Calculated properties

1. V₅Cr₃, thin (110)-oriented layer, ~8 Å thick, outermost Cr replaced by Mo: DFT-PBEsol (remark: doubtful) density of states within about 0.2 eV of the Fermi level 0.831 states/eV per atom
2. (10-10)-oriented Mn₂ZnC surface in No. 194, 4.9 Å thick film: DFT-r2SCAN density of states within about 0.2 eV of the Fermi level 0.568 states/eV per atom, largest spin moment on one atom 3.131 μB
3. (311)-oriented L12 FePd₃ surface in No. 221, 6.9 Å thick film: DFT-HSE06 (remark: doubtful: the cells may be in different spin or electronic states, so their differences needn't come from the stated change) density of states within about 0.2 eV of the Fermi level 0.299 states/eV per atom, spin polarisation near the Fermi level -28.76 %, largest spin moment on one atom 3.855 μB
4. Li3NdBi2 in P-3m1: PBEsol+SOC density of states within about 0.2 eV of the Fermi level 0.868 states/eV per atom, largest spin moment on one atom 3.086 μB, largest orbital moment on one atom, in size 2.259 μB
5. (110)-oriented Sc₆S₅ surface in No. 12, 15.5 Å thick film: r2SCAN+D3(BJ) density of states within about 0.2 eV of the Fermi level 0.583 states/eV per atom
6. Ag₂Cu₅ in No. 166: DFT (LDA) density of states within about 0.2 eV of the Fermi level 0.285 states/eV per atom
7. (100)-oriented MgHfBi surface in No. 129, 10.8 Å thick film: optB88-vdW density of states within about 0.2 eV of the Fermi level 0.478 states/eV per atom
8. ruthenium trioxide (RuO₃) in No. 182, (11-20) surface, 9.4 Å thick film: HSE12 density of states within about 0.2 eV of the Fermi level 0.169 states/eV per atom
9. Pd5Ag in Cmmm, (010) surface, 17.6 Å film: DFT-r2SCAN (remark: doubtful) density of states within about 0.2 eV of the Fermi level 1.343 states/eV per atom
10. (010)-oriented Nb₂W₂Mo surface in No. 42, 6.8 Å thick film: HISS density of states within about 0.2 eV of the Fermi level 0.727 states/eV per atom
11. (010)-oriented Sr₃Zn₃Ga surface in No. 2, 11.1 Å thick film: rev-vdW-DF2 density of states within about 0.2 eV of the Fermi level 0.720 states/eV per atom
12. (10-10)-oriented Y₃Pd₂Sn₃ surface in No. 189, 13.1 Å thick film: DFT-r2SCAN (remark: doubtful) density of states within about 0.2 eV of the Fermi level 0.586 states/eV per atom